transition state of the gas-phase ligand metathesis of SnCl2 with SiH2I2 yielding SnClI and SiH2ClI, on the singlet surface by ωB97X-D3(BJ) → Sn-Cl distance (breaking bond) 2.60 Å, MBO(Sn–Cl) for the breaking bond 0.51, Si-I distance (breaking bond) 2.73 Å, MBO(Si–I) for the breaking bond 0.64, r_Sn–I (forming bond) 2.82 Å, forming-bond Sn-I Mayer BO 0.70